Calculated properties

With MS0, we obtain for Ag2N2C2SO (Pm, no. 6) a hole mass (harmonic mean over directions) of 0.804 m_e.
Calculations on In2Sn2O7 (C2/m) with r2SCAN yield a hole mass (harmonic mean over directions) of 2.201 m_e.
Calculations on KAsH (P1, no. 1) with PBEsol (remark: doubtful) yield a hole mass (harmonic mean over directions) of 1.424 m_e.
Calculations on ordered AlAs0.4Sb0.6 (R3m, no. 160) with SOGGA yield a hole mass (harmonic mean over directions) of 0.212 m_e.
Calculations on an isolated sheet of ordered MoS0.5SeTe0.5 (Cm, no. 8) (3 layers) with rVV10 yield a hole mass (harmonic mean over directions) of 1.009 m_e.
With LDA, we obtain for GaSiO3 (P-31m, no. 162) a hole mass (harmonic mean over directions) of 0.576 m_e.
With PBEsol, we obtain for Cu2ZnGeS4 (C2) a hole mass (harmonic mean over directions) of 0.333 m_e.
With r2SCAN, we obtain for ordered AgAlSTe0.5Se0.5 (P1, no. 1) a hole mass (harmonic mean over directions) of 0.486 m_e, a shear modulus (Hill average) of 18.92 GPa, a Young's modulus (Hill average) of 51.26 GPa, an energy of mixing from AgAlSTe and AgAlSSe in the Cc structure of 4.154 meV/atom, a Poisson's ratio (Hill average) of 0.354 and a longitudinal speed of sound in a polycrystal of 4.251 km/s.
With r2SCAN, we obtain for InSc2Y3N6 (Pmm2, no. 25) a hole mass (harmonic mean over directions) of 0.434 m_e, a shear modulus (Hill average) of 123.8 GPa, a Young's modulus (Hill average) of 302.8 GPa, an energy of mixing from YScN2 and YInN2 in the Pmmm structure of 10.00 meV/atom, a Poisson's ratio (Hill average) of 0.223 and a longitudinal speed of sound in a polycrystal of 7.752 km/s.
Calculations on Mg4ZnSe5 (I-4m2) with BLYP yield a hole mass (harmonic mean over directions) of 0.529 m_e.
Calculations on ordered Sc0.4In0.4Ga0.2N (Immm, no. 71) with r2SCAN (remark: doubtful) yield a hole mass (harmonic mean over directions) of 0.497 m_e.
With PBEsol, we obtain for Ca4CuAg3Te4F4 (I-42m) (remark: doubtful) a hole mass (harmonic mean over directions) of 0.436 m_e.